First-principles data

Formula	Space group	Case	Method	Remark	Result
amorphous HfO2 with 6.7 OH per nm²	-	reaction O-H* + HfCpCl3 → O-HfCl3* + CpH (HfCpCl3 = trichloro(cyclopentadienyl)hafnium) at a full inhibitor layer of bis(dimethylamino)dimethylsilane (bound by SiMe2(NMe2)2 + H* → SiC4H12N* + C2H7N; 1.7 per nm²), less one molecule per cell,, 1.19 nm² cell, gas at 10 Pa	transition-state theory on HSE06-D3(BJ)//r2SCAN+rVV10	not checked against measurements; includes a rearrangement of the surface; one patch of a glass that a learned potential made; other bonds change too; with estimated vibrations	Arrhenius activation energy for desorption of the gaseous product at 250 °C 0.88 eV; base-10 logarithm of the product desorption rate constant in s⁻¹ at 250 °C 8.3
SiCl4 adsorbed on bare monoclinic WO3(001)	-	coverage 0.92 per nm², intact	r2SCAN+rVV10	-	Bader charge on the adsorbate (net, positive for electron loss) 0.05 e; shift in the local vacuum level above the surface upon adsorption -0.37 eV
gaseous Ni(O)H	-	name: hydridooxonickel	ωB97M-V//ωB97X-D3(BJ)	not checked against measurements	vertical detachment energy of the anion 2.77 eV
α-cristobalite SiO2(101) with 2.4 OSiMe3 and 2.4 OH per nm²	-	C atom (in C5H8O2; bonded to 2 C and O) of reacted acetylacetone (enol) (turned into C6H11O2 (with CH3 from the slab, on Si)), coverage 0.61 per nm²	r2SCAN on r2SCAN+rVV10 geometries	one of several forms of this termination; other products may be lower	ground-state QTAIM charge of C 0.41 e; Bader charge on C in the core-hole state, including the charge of the hole -0.60 e; Bader electron gain ΔN of the adsorbate in response to core ionization (overestimates the transferred charge) 0.20
adsorbed CH on Ru(0001) with preadsorbed N at 5.9 atoms/nm²	-	supercell area of 1.02 nm²	rev-vdW-DF2	-	minimum bond length from adsorbed-species carbon to surface ruthenium 2.00 angstrom; d_C–H of the adsorbed species 1.10 angstrom
gaseous NF2Cl⁺	-	doublet, cation of: chlorodifluoroamine	ωB97X-D3(BJ)	-	central atom–ligand distance d(N–F) 1.296 angstrom; d(N–Cl) 1.627 angstrom; Cl–N–F valence angle 119 degrees; angle F-N-F 111 degrees
amorphous In-Ga-Zn oxide (In:Ga:Zn = 4:2:3)	-	O atom (bonded to 3 In; 3.51 Å from the defect) at interstitial H (charge -1; as a hydroxyl; nearest metals Zn at 2.7 Å, Ga at 2.7 Å, Zn at 2.7 Å, In at 2.8 Å and In at 3.0 Å)	LAK on r2SCAN geometries	such values missed their lab check; a learned potential made the glass; metals trap two of the electrons, and in HSE06 such forms are almost never as stable as charge +1; includes a lasting rearrangement of the glass	electric quadrupole coupling constant C_Q of the O-17 nucleus 5.26 MHz
gas-phase ion-pair formation e⁻ + CF3CH=CHF → CF3⁻ + CHF=CH⁺ (rearranged) + e⁻	-	parent molecule: (E)-1,3,3,3-tetrafluoropropene	ωB97M-V//ωB97X-D3(BJ)	not checked against measurements	thermochemical threshold at 0 K 11.53 eV
the aqueous equilibrium [PbCl2(H2O)] ⇌ [PbCl2(OH)]⁻ + H⁺	-	-	DLPNO-CCSD(T)/CBS//B3LYP-D4 plus ωB97M-V/SMD solvation with no outer waters and a literature proton hydration energy	the same calculation in ωB97M-V/SMD missed its lab check; the method's mean absolute error on like measurements is 4.4 log units	pKa value at 25 °C 10.6
dissociation step *SiHOH → *OH + *SiH on the (111) facet of Mo	-	-	harmonic transition-state theory on r2SCAN+rVV10//rev-vdW-DF2	the same calculation in rev-vdW-DF2 missed its lab check on barriers	log₁₀ of the forward rate constant kf (s⁻¹) at 200 °C 8.7; log₁₀ of the forward rate constant kf (s⁻¹) at 300 °C 9.5; log₁₀ of the forward rate constant kf (s⁻¹) at 400 °C 10.1; log₁₀(k_−1/s⁻¹), reverse step, per site with θ = 1 for each reacting adsorbate, T = 300 °C 6.1
alpha-Si3N4	P31c	Ir on Si's site, on the 6c site with 4 N neighbours at a mean 1.74 Å	r2SCAN	-	Q_Bader(Ir), q = -5 -0.86 e
amorphous Ga-Zn oxide (Ga:Zn = 5:1)	-	Ga atom (neighbours O at 1.82, 1.84, 1.89 and 1.90 Å; nearest metal Ga at 2.80 Å; 6.34 Å from the defect) at an O vacancy holding one H (charge 0; as H on metal; the missing O was bonded to 2 Ga and 2 Zn; nearest metals Zn at 1.8 Å, Ga at 1.9 Å, Zn at 2.2 Å, Ga at 2.3 Å and Ga at 3.2 Å)	r2SCAN	a learned potential made the glass; this form is never the stable one in HSE06	s-orbital spin population in the atom's PAW sphere 0.002 electrons; np↑ − np↓ within the atomic PAW sphere 0.002 electrons; on-site d spin population (PAW sphere) 0.001 electrons
gas-phase reaction ReCp(CO)2(py) → ReCp(CO)2 + pyridine	-	py: pyridine	PBE0-D3(BJ)	-	Re-N bond distance to the departing ligand in the reactant complex 2.130 angstrom; total Mayer-Wiberg bond order to the leaving ligand 0.49; relaxed force constant of the bond that breaks 183 N/m; q_Bader(leaving ligand) in the reactant 0.05 e; electronic dissociation energy to unrelaxed fragments 206 kJ mol⁻¹
amorphous form of InGaZnO4	-	Ga atom (neighbours O at 1.90, 1.94, 1.98 and 1.98 Å; H at 1.61 Å; nearest metal In at 2.97 Å; 1.61 Å from the defect) at an O vacancy holding one H (charge -1; as H on metal; the missing O was bonded to 2 In, 1 Ga and 1 Zn; nearest metals In at 2.1 Å, Ga at 2.1 Å, Zn at 2.2 Å, In at 2.3 Å and Zn at 3.3 Å)	HSE06 ΔSCF on r2SCAN geometries	not checked against measurements; a learned potential made the glass; it may ionize in a larger cell; metals trap two of the electrons, and in HSE06 such forms are almost never as stable as charge +1; without the cell's charged background, about 0.2 eV higher per unit of positive charge	Ga 2p BE shift vs. mean Ga BE of the defect-free film 0.20 eV
the reaction Co(PF3)2* → Co(PF3)* + PF3* on Si-terminated CoSi2(111)	-	-	harmonic transition-state theory on r2SCAN+rVV10//rev-vdW-DF2	the same calculation in rev-vdW-DF2 missed its lab check on barriers	log₁₀ of the forward rate constant kf (s⁻¹) at 200 °C 3.5; log₁₀ of the forward rate constant kf (s⁻¹) at 300 °C 5.1; log₁₀ of the forward rate constant kf (s⁻¹) at 400 °C 6.3; log₁₀(k_−1/s⁻¹), reverse step, per site with θ = 1 for each reacting adsorbate, T = 300 °C -1.9
amorphous In-Ga-O with In:Ga = 3:1	-	In atom (bonded to 5 O; to 6 O without the defect; 2.66 Å from the defect) at an O vacancy (charge +2; the missing O was bonded to 3 In and 1 Ga; nearest metals In at 2.4 Å, In at 2.4 Å, In at 2.7 Å, Ga at 3.0 Å and Ga at 3.5 Å)	LAK on r2SCAN geometries	such values missed their lab check, which had only other elements; a learned potential made the glass; includes a lasting rearrangement of the glass	nuclear quadrupole interaction constant C_Q(¹¹⁵In) -264 MHz